DFT results

formula; symmetry; case; functional; calculated energy band gap [eV]
Na2SrSnCl6; R3; -; WC; 3.77
In2Se; P-3m1; -1.5% biaxial strain in the (11-20) plane; HSEsol; 0.00
Cs5CuO2Te; P4/mmm; at 1.5 GPa; PBEsol; 0.80
InSiTe2S; C2; at 0.5 GPa; rVV10; 0.23